1. Al4Ag4Sc3(107) surface in Immm: r²SCAN electron work function 3.95 eV
2. Pd4Mg3Si in P4/mmm: r2SCAN+rVV10 heat of formation -0.62 eV/atom
3. Mg2HgZnSe4 in I-42m, neutral Se vacancy, Se-rich: HSE06 ΔEf 2.70 eV
4. InAg3F6 in P21/c: r²SCAN clamped-ion permittivity ε∞ computed with the r2SCAN functional 2.96
5. Ga2Te5 in C2/m: r²SCAN net magnetization 0.00 μB per atom
6. CaPtGe in Pnma: r²SCAN elastic shear modulus 40 GPa, tensile modulus 105 GPa
7. MoTaSr2O6 in I4/m: r2SCAN+rVV10 volume 12.9 Å3/atom
8. ZrPtSn in F-43m: r²SCAN B0 146 GPa
9. PtBiS in P213: HSE06 with spin-orbit coupling HSE06 band gap reduction due to spin-orbit coupling 0.00 eV
10. GeSiTe3 in P1: HSE06 theoretical band gap 1.64 eV
11. Al2UGe(111) surface in P4/mmm: r²SCAN γ_surf 1.28 J m⁻²
12. Nb4AlC3 in P63/mmc: r²SCAN E_surf for the lowest-energy termination of the most easily formed face 2.11 J m⁻², WF of the most easily formed facet in its most stable termination 3.88 eV
13. GdMgNi4 in F-43m: r²SCAN maximum magnetic moment on an individual atom 7.10 μB, Js 0.88 T, modulus of the electron spin polarization P(EF) 53 %, min(E_non-FM) − EFM 20 meV per magnetic atom
14. Zr3Pb in I-4: r²SCAN theoretical band gap 0.00 eV [experimental value: Zr3Pb (A15, Pm-3n): band gap 0 eV (a metal, no gap)]
15. CdAg2SiTe2Se2 in C2: r²SCAN elastic shear modulus 14 GPa, tensile modulus 39 GPa
16. Sn3Si(211) surface in P-4m2: r2SCAN+rVV10 (remark: perhaps lowered by a distortion) γ_surf 0.86 J m⁻²